Simulation summary

According to DFT-PBEsol, a rock-salt TiN(001) barrier layer of 6 atomic planes between fcc Rh(111) leads (stack listed bottom to top, 16:11:16 surface unit cells, maximum strain 1.6%, twist between close-packed rows of successive crystals 4° then 4°, leads twinned) (remark: the same calculation in r2SCAN missed its lab check; an idealized interface) has a work of adhesion (W_adh) of the TiN interlayer to the lower Rh of 2.24 J/m^2 and a work of adhesion between the TiN and the upper Rh of 2.28 J/m^2.